Simulation summary

Task: estimate the HSE result for a vacancy on the Zn sublattice (V_Zn) in zincite (zinc oxide) (charge -1, spin 1/2, about Cs symmetry, nucleus: Zn with 4 O at 1.96 to 1.98 Å, 4.82 Å from the atom with the most spin, mean of 2 alike) (remark: the isotropic part lacks core polarization).
Answer: smallest-magnitude principal value of the ⁶⁷Zn hyperfine tensor -1.05 MHz, zinc-67 hyperfine interaction along the principal axis of intermediate coupling strength -1.86 MHz and ⁶⁷Zn HFC tensor eigenvalue of greatest magnitude -2.04 MHz